- monoclinic HfO2 [P21/c], Sr on Hf's site next to W on Hf's site, charge +1, spin 1/2, about C1 symmetry, nucleus: Hf with 7 O at 2.01 to 2.49 Å, 2.03 Å from the atom with the most spin: HSE06 (remark: this charge is never the stable one) Voronoi spin population of the atom -0.015 electrons, PAW-sphere s spin population of the atom -0.001 electrons, p-projected spin magnetization within the atom's PAW sphere -0.001 electrons, d-orbital spin population in the atom's PAW sphere -0.014 electrons